Simulation summary

Task: estimate the DFT-PBEsol result for a L10 NiFe(1 1 0) slab (space group P4/mmm) (d_slab = 8.9 Å) (remark: doubtful: the k-mesh, or the interpolation on it, may be too coarse).
Answer: density of states within about 0.2 eV of the Fermi energy 0.868 states/eV per atom and spin polarization near the Fermi level -68.66 %

Q: What does DFT-PBE give for an ordered Ta0.5Nb0.5Ga3(0 1 0) slab (space group C2/m) (d_slab = 3.8 Å)?
A: The density of states within about 0.2 eV of the Fermi energy is 0.614 states/eV per atom.

Task: estimate the DFT-PBEsol result for a (0 0 1) slab of Ni (nickel) (space group Fm-3m) (d_slab = 3.5 Å).
Answer: density of states within about 0.2 eV of the Fermi energy 1.682 states/eV per atom, spin polarization near the Fermi level -76.70 % and maximum local spin moment 0.698 μ_B

Task: estimate the DFT-PBEsol result for a (1 0 0) slab of Ca2CuO2Cl2 (CCOC) (space group I4/mmm) (d_slab = 3.8 Å).
Answer: density of states within about 0.2 eV of the Fermi energy 0.205 states/eV per atom

Task: estimate the DFT-PBE result for the (001) surface of GeSb (space group Fm-3m) (8.6 Å film).
Answer: density of states within about 0.2 eV of the Fermi energy 0.499 states/eV per atom

Q: What does DFT-PBE give for a Ti2MoSi6(0 0 1) slab (space group C222) (d_slab = 13.0 Å)?
A: The density of states within about 0.2 eV of the Fermi energy is 0.613 states/eV per atom.

Task: estimate the DFT (LDA) result for a (111) film of Fe3Ga (about 8 Å thick).
Answer: density of states within about 0.2 eV of the Fermi energy 0.971 states/eV per atom, spin polarization near the Fermi level -46.95 % and maximum local spin moment 2.505 μ_B

Q: What does DFT-PBE give for the (11-20) surface of TaSiC2 (space group P63mc) (8.0 Å film)?
A: The density of states within about 0.2 eV of the Fermi energy is 0.319 states/eV per atom.